With RPBE//rev-vdW-DF2, we obtain for Ni(iPr-dad)2 adsorbed on Al/Ni-terminated NiAl(110) precovered with 4.9 C2H5 per nm² (1.64 nm² cell, iPr-dad: 1,4-diisopropyl-1,4-diazabutadiene) (remark: the same calculation in rev-vdW-DF2 missed its lab check on clean surfaces) a ΔE_ads (negative for stable adsorption) of 0.71 eV and an E_ads − E_ads(clean surface), positive if weaker of 0.26 eV.

With ωB97M-V//r2SCAN+rVV10, we obtain for CO/GaN(10-10)-(OH,H) with one OH on every top Ga and one H on every top N (intact molecule, surface coverage 1.01 nm^-2) (remark: not checked against measurements; at best metastable, as a reacted form is lower in r2SCAN+rVV10) a binding energy to the surface (negative if bound) of -0.22 eV.

Calculations on CHCNH2 adsorbed on Co/Si-terminated CoSi2(110) with optB88-vdW//rev-vdW-DF2 (remark: the same calculation in rev-vdW-DF2 missed its lab check) yield a ΔE_ads (negative for stable adsorption) of -2.85 eV and an energy of formation from CH4(g), NH3(g) and H2(g) of 2.19 eV.

With RPBE//rev-vdW-DF2, we obtain for Al(CH3)Cl2 on Co(0001) (remark: the same calculation in rev-vdW-DF2 missed its lab check; a bond is so stretched that an adsorbate may be little more than its pieces; some starts fell apart, so it may be short-lived) a ΔE_ads (negative for stable adsorption) of -0.52 eV and a ΔE_form (ref. Al(s), CH4(g), HCl(g), H2(g)) of -1.94 eV.

With rev-vdW-DF2//r2SCAN+rVV10, we obtain for AsH3 on the unpassivated (111) face of bixbyite-phase In2O3 (intact molecule, surface coverage 0.56 nm^-2) (remark: not checked against measurements; at best metastable, as a reacted form is lower in r2SCAN+rVV10) a binding energy to the surface (negative if bound) of -0.48 eV.

Calculations on SiF4 on an otherwise clean Ta(110) surface (intact molecule, surface coverage 0.81 nm^-2) with rev-vdW-DF2 (remark: the same calculation in r2SCAN+rVV10 missed its lab check; at best metastable, as a reacted form is lower in r2SCAN+rVV10) yield a binding energy to the surface (negative if bound) of -0.66 eV.

Calculations on RuCp2 adsorbed on hydroxylated α-Al2O3(0001), with 5.1 terminal OH and 5.1 bridging OH per nm² (intact molecule, surface coverage 0.73 nm^-2) with rev-vdW-DF2//r2SCAN+rVV10 (remark: not checked against measurements; a bond of the surface opens) yield a binding energy to the surface (negative if bound) of -0.84 eV.

Calculations on CH3 adsorbed on Si-terminated tetragonal MoSi2(112) precovered with 19.4 Mo per nm² (1.24 nm² cell) with RPBE//rev-vdW-DF2 (remark: the same calculation in rev-vdW-DF2 missed its lab check on clean surfaces; the surface itself rearranges; the layer rearranges into a lower form than its reference) yield a ΔE_ads (negative for stable adsorption) of -2.64 eV and an E_ads − E_ads(clean surface), positive if weaker of -0.16 eV.

With optB88-vdW//rev-vdW-DF2, we obtain for BH3 on Rh(111) with 11.9 preadsorbed F atoms per nm² (in-plane cell area 1.01 nm²) (remark: the same calculation in rev-vdW-DF2 missed its lab check on clean surfaces) a ΔE_ads (negative for stable adsorption) of -0.89 eV and an E_ads − E_ads(clean surface), positive if weaker of 1.55 eV.

With r2SCAN+rVV10, we obtain for EtSH adsorbed on bare tetragonal SrTiO3(001), TiO2-ended (coverage 0.83 per nm², intact) (remark: not checked against measurements; the real surface's reconstruction is left out) a binding energy to the surface (negative if bound) of -1.05 eV.

With HSE06-D3//r2SCAN+rVV10, we obtain for CH3 adsorbed on bare monoclinic HfO2(-111) (coverage 0.76 per nm², intact) (remark: not checked against measurements) a binding energy to the surface (negative if bound) of -0.51 eV.

With RPBE//rev-vdW-DF2, we obtain for AlI3 adsorbed on (110)-oriented CoAl with Al/Co termination after predeposition of 17.6 Co atoms/nm² (in-plane cell area 0.91 nm²) (remark: the same calculation in rev-vdW-DF2 missed its lab check on clean surfaces; may include the slab's own magnetism; a pose with a barely broken bond is lower; close to its periodic image, so may depend on the cell's size; an adsorbate has partly split; an adsorbed state may be short-lived; it may split as it lands; a ligand has nearly left the adsorbed molecule) a ΔE_ads (negative for stable adsorption) of -2.23 eV.

Calculations on Ta(CH3)3Cl2 adsorbed on Al-terminated Al3Ta(110) precovered with 7.2 Cl per nm² (1.4 nm² cell) with RPBE//rev-vdW-DF2 (remark: the same calculation in rev-vdW-DF2 missed its lab check on clean surfaces; the surface itself rearranges; the layer rearranges into a lower form than its reference; the layer has a lower arrangement that the search missed; may include a further rebuilding of the surface) yield a ΔE_ads (negative for stable adsorption) of 0.23 eV and an E_ads − E_ads(clean surface), positive if weaker of 0.04 eV.

Calculations on CH3CH(CH3)NCHCH3 on Al/Cu-terminated θ-CuAl2(101) with RPBE//rev-vdW-DF2 (remark: the same calculation in rev-vdW-DF2 missed its lab check) yield a ΔE_ads (negative for stable adsorption) of -0.01 eV and an energy of formation from CH4(g), NH3(g) and H2(g) of 5.23 eV.

With r2SCAN+rVV10, we obtain for Hf(NMe2)4 adsorbed on amorphous Ta2O5 with 4.7 OH per nm² (intact molecule, surface coverage 0.79 nm^-2) (remark: not checked against measurements; one small patch, and a learned potential made the glass; the surface is metastable, as it has a lower form; at best metastable, as a reacted form is lower in r2SCAN+rVV10) a binding energy to the surface (negative if bound) of -2.13 eV.

Calculations on atomic Cl adsorbed on Co/Si-terminated CoSi(100) precovered with 1.9 (EtCp) per nm² (in-plane cell area 1.56 nm²) with r2SCAN+rVV10//rev-vdW-DF2 (remark: the same calculation in rev-vdW-DF2 missed its lab check on clean surfaces; the slab's lower magnetic state isn't used) yield a ΔE_ads (negative for stable adsorption) of -3.62 eV.